Simulation summary

| Formula | Symmetry | Case | Method | Remark | Result |
|---|---|---|---|---|---|
| Ca2Pd7Al | #123 | (112) surface | r2SCAN | - | E_surf 1.38 J m⁻² |
| LiVO3 (lithium metavanadate) | #14 | - | r2SCAN+U | - | mean atomic volume 11.8 Å^3/atom |
| Na3BaMo4O12 | #204 | (111) surface | r2SCAN | - | E_surf 1.27 J m⁻² |
| Ir8As8Te3Se5 | #1 | - | r2SCAN+rVV10 | - | enthalpy of formation -0.54 eV per atom |
| Zr6As5N2H2 | #166 | - | r2SCAN+D4 | - | net magnetization 0.00 Bohr magnetons per atom |
| Lu5Ir4Ge10 | P4/mbm | - | r2SCAN | - | mean atomic volume 18.5 Å^3/atom |
| SrMgPd | #62 | - | r2SCAN | - | density ρ 4.84 g cm⁻³; energy above the convex hull of competing phases -23 meV atom⁻¹; cohesion energy 3.07 eV per atom; total DOS at the Fermi energy 0.40 per eV per atom |
| Hg2(HF)(OH)2F2 | #4 | (001) surface | HSE06, as a correction to r2SCAN+rVV10 | - | ionisation energy calculated with HSE06 9.05 eV; E_vac − E_CBM (HSE06, most stable face) 6.03 eV |
| Na2ZnSiTe4 | #82 | - | r2SCAN+rVV10 | - | enthalpy of formation -0.59 eV per atom |
| Ba4MnRh4Cu | #10 | - | r2SCAN | the magnetic order is undecided | maximum atomic magnetic moment μ_max 3.85 μ_B; μ_0M_s 0.02 T; absolute spin polarisation at the Fermi level 8 %; E(lowest non-FM order) − E(FM) -75 meV per magnetic atom |
| hexagonal yttrium fluorosulfide | - | - | a learned potential, on slabs that it relaxed and DFT didn't | - | area-weighted surface energy of the Wulff shape (MLIP-relaxed slabs, no DFT relaxation) 0.91 J m⁻²; relative area of the predominant {hkl} family on the equilibrium crystal shape (ECS), from MLIP-optimized slabs without DFT reoptimization 56 %; flatness of the Wulff construction from slabs optimized with a machine-learned interatomic potential and not with DFT 1; elongation of the Wulff polyhedron based on surface slabs relaxed by a machine-learned force field instead of DFT 1.29; sphericity of the equilibrium crystal shape from slabs relaxed with a machine-learning potential rather than DFT 0.93 |
| TlZr2AsSe2 | #166 | - | r2SCAN+rVV10 | - | calculated band gap 0.00 eV |